Computed values

[DFT (r2SCAN)] Sr2MnZn2As2O2 (I4/mmm): Sr 4d projected DOS at the Fermi level (states/eV per Sr atom) = 0.032, Mn 3d projected DOS at the Fermi level (states/eV per Mn atom) = 0.11, Zn 3d projected DOS at the Fermi level (states/eV per Zn atom) = 0.001, As 4s projected DOS at the Fermi level (states/eV per As atom) = 0.004, As 4p projected DOS at the Fermi level (states/eV per As atom) = 0.015, O 2p projected DOS at the Fermi level (states/eV per O atom) = 0.048
[DFT (r2SCAN)] CaCo4Si6 (I-42m): E_form = -0.39 eV per atom
[DFT (r2SCAN)] CaAu(SeO3)2 (C2/c): bulk modulus B0 = 52 GPa
[DFT (r2SCAN)] Ba4La3F17 (P1): E_form = -4.36 eV per atom